Simulation summary

PBEsol gives spinel Sn₃N₄ a shear modulus (Hill average) of 98.34 GPa, a Young's modulus (Hill average) of 248.8 GPa, an elastic constant C44 of 129.5 GPa, a Vickers hardness (empirical estimate) of 14.85 GPa and a transverse speed of sound in a polycrystal of 3.645 km/s. Experimentally, it has a shear modulus of 64 GPa (γ, spinel, nanoindentation) and a Vickers hardness of 11 GPa (γ, spinel).

PBE gives trigonal LaYO₃ (space group No. 156) (remark: doubtful: it includes the strain energy of another functional's geometry) a formation energy of -3.42 eV/atom.